{"compound": "a-In–Ga–Zn–O with cation ratio In:Ga:Zn = 10:1:1", "system": "O atom (neighbours In at 2.06 Å (which has 5 O), In at 2.10 Å (5 O), In at 2.17 Å (5 O); 2.54 Å from the defect) at an O vacancy (charge 0; the missing O was bonded to 3 In and 1 Ga; nearest metals Ga at 1.5 Å, In at 2.2 Å, In at 2.2 Å, In at 2.8 Å and In at 3.6 Å), 1 eV smearing, energy calibration from the experimental ZnO peak position", "method": "r2SCAN with a full core hole", "remark": "not checked against measurements; a learned potential made the glass; the structure isn't a minimum in HSE06; includes a lasting rearrangement of the glass", "peak absorption cross section at the oxygen K edge (1st peak out of 3) [Mb]": 0.81, "oxygen K-edge photoabsorption cross section at peak 2 of 3 [Mb]": 0.71, "oxygen K-edge X-ray absorption cross section at peak 3 of 3 [Mb]": 0.62}
{"compound": "CoSi2(111) without adsorbates, its outer trilayer consisting of one Co plane between two Si planes", "system": "Cl atom (bonded to Si and Co of the surface) of reacted GaCl3 (split into Cl2Ga (on Co and Si) and Cl (on Co and Si)), adsorption density 0.91 nm⁻²", "method": "PBEsol ΔSCF on r2SCAN+rVV10 geometries", "remark": "its lab check passed, but had no case like this; other products may be lower", "Cl 2p3/2 binding energy (referenced to the Fermi level, calibrated to one measured line) [eV]": 198.86}
{"compound": "elementary step SiH2I2* → SiHI2* + H* on NiSi(111) (Ni/Si termination, I precoverage 5.2 nm⁻²)", "system": "slab area 1.16 × 10⁻¹⁴ cm² per cell", "method": "rev-vdW-DF2", "remark": "this method missed its lab check on clean surfaces' barriers; the layer rearranges into a higher form than its reference, and a lower one may exist; an adsorbed state may be short-lived", "reverse activation energy relative to the separately adsorbed products [eV]": 0.66}
{"compound": "SiH3SiHSiH3 adsorbed on the PF3-precovered Si-terminated Mo3Si(110) surface (3.7 PF3/nm²)", "system": "slab area 1.35 × 10⁻¹⁴ cm² per cell", "method": "r2SCAN+rVV10//rev-vdW-DF2", "remark": "the same calculation in rev-vdW-DF2 missed its lab check on clean surfaces; the layer rearranges into a higher form than its reference, and a lower one may exist; an adsorbate has partly split", "adsorption energy difference from the bare surface (positive if weaker) [eV]": 0.98}
{"compound": "titanium oxide (TiO2)", "space_group": "P42/mnm", "system": "cleavage along the (111) plane, rutile structure, corrugated cleavage with 0.24 Å interlock, O termination on both fracture faces", "method": "r2SCAN", "longitudinal elastic constant normal to the plane [GPa]": 462}
{"compound": "fluorinated bixbyite-type In2O3(111) with 3.4 F atoms/nm² in bridge sites", "system": "O atom (in C5H7O2; bonded to C, and to In of the surface; one of 2 alike) of reacted acetylacetone (enol) (split into C5H7O2 (on In) and H (on O)), adsorption density 0.56 nm⁻²", "method": "r2SCAN ΔSCF on r2SCAN+rVV10 geometries", "remark": "its lab check passed, but had no case like this; other products may be lower", "BE(O 1s) relative to E_vac of the surface prior to adsorption (single-line experimental calibration) [eV]": 536.86, "EB(O 1s) − EB(substrate O 1s) [eV]": 1.47, "O 1s initial-state shift vs. the substrate line [eV]": 0.57, "O 1s core-level shift from the substrate line (final-state part only) [eV]": 0.90}
{"compound": "Ir in place of one Si atom 0.4 Å below the Si-terminated TaSi2(10-12) surface", "method": "rev-vdW-DF2", "remark": "this method missed its lab check on pure metals", "Ir-for-Si substitution energy vs. solid iridium and silicon [eV]": 1.06, "E_seg (vs. equivalent site 4.2 Å deep, negative when this site is preferred) [eV]": -0.19}
{"compound": "amorphous gallium zinc oxide with an atomic Ga:Zn ratio of 2:1", "system": "O atom (bonded to 3 Ga; 2.54 Å from the defect) at an O vacancy holding two H (charge 0; as two H on metals; the missing O was bonded to 2 Ga and 2 Zn; nearest metals Zn at 1.7 Å, Ga at 2.0 Å, Ga at 2.2 Å, Zn at 2.4 Å and Zn at 3.5 Å)", "method": "r2SCAN", "remark": "not checked against measurements; a learned potential made the glass; with the core hole its sign may differ", "initial-state chemical shift of the O 1s binding energy from its mean in the defect-free film [eV]": 0.46, "O 1s BE shift (initial state only, same atom, defective minus pristine) [eV]": 0.00}
{"compound": "GeSe2 in non-crystalline form", "system": "one N2 molecule, at one cell's bottleneck, in a ring of 10 Ge and 10 Se atoms, centred 2.47 Å from the nearest atom of the undisturbed glass, closest contact N to Se 2.96 Å", "method": "r2SCAN on r2SCAN+rVV10 geometries", "remark": "not checked against measurements; a learned potential made the glass; the top is approximate, as no saddle converged", "ETS − E_gas for permeation (TS: highest point of the easiest path through the glass, gas: free-gas reference state) [eV]": 0.68, "percolation barrier for diffusion through the glass, measured from the deepest site [eV]": 0.65}
{"compound": "niobium adatom on magnesium (0001)", "method": "r2SCAN+rVV10", "remark": "this method missed its lab check on barriers", "hopping diffusion barrier E_hop along the lowest-barrier direction [eV]": 0.044}
{"compound": "Te-site-doped CdTe (F-43m) with 9.0×10²⁰ P atoms per cm³ (6.25% of that sublattice)", "system": "neutral dopants in a periodic supercell, undoped r2SCAN+rVV10 lattice parameters", "method": "r2SCAN", "remark": "the same calculation in HSE06 missed its lab check", "spin-orbit correction to the optical mass of the rigid-band host at equal hole concentration [%]": 15}
{"compound": "amorphous gallium zinc oxide with an atomic Ga:Zn ratio of 5:1", "system": "O atom (bonded to 3 Ga at 1.83 to 2.05 Å), no defects, quench #3", "method": "HSE06 on r2SCAN geometries", "remark": "such values missed their lab check; a learned potential made the glass", "¹⁷O quadrupole coupling C_Q (eQV_zz/h) [MHz]": 4.64}